DFT results

Calculations on the aqueous cleavage of the Si-N bond of Si(NH2)3-NH2 (a cluster model of silicon nitride) by water (3 further explicit waters, in pure water, associative path) with ωB97M-V/SMD//B3LYP-D4 (remark: this method missed its lab check) yield a Gibbs energy of the reactant complex relative to the separated reactants (25 °C) of 12.5 kJ/mol, a Gibbs energy of the first transition state relative to the separated reactants (Si-O forms, 25 °C) of 74.8 kJ/mol, a Gibbs energy of the first intermediate relative to the separated reactants (adduct, 25 °C) of -5.3 kJ/mol, a Gibbs energy of the second intermediate relative to the separated reactants (adduct, 25 °C) of -5.2 kJ/mol, a Gibbs energy of the second transition state relative to the separated reactants (Si-N breaks, 25 °C) of -5.0 kJ/mol and a Gibbs energy of the product complex relative to the separated reactants (25 °C) of -63.0 kJ/mol.
Calculations on the reaction AlCpI* → AlI* + (Cp)* on Al-terminated θ-CuAl2(001) with r²SCAN+rVV10//rev-vdW-DF2 (remark: this method puts whole depositions too far uphill) yield a reaction energy (each species adsorbed separately) of 0.05 eV.
Calculations on a complex of an oxygen monovacancy and silicon replacing aluminum in corundum (aluminum oxide) (charge 0, spin 1/2, about C1 symmetry, nucleus: Al with 5 O at 1.87 to 2.05 Å, 3.11 Å from the atom with the most spin) with r²SCAN on HSE06 geometries (remark: this charge is never the stable one) yield a quadrupole coupling eQVzz/h of ²⁷Al of 4.91 MHz and a net spin on the atom (in its Voronoi cell) of 0.220 electrons.
Calculations on gaseous CoMe(CO)3⁺ (doublet, cation of: tricarbonyl(methyl)cobalt) with ωB97M-V//ωB97X-D3(BJ) yield an electronic energy of the quartet relative to the doublet of 0.43 eV.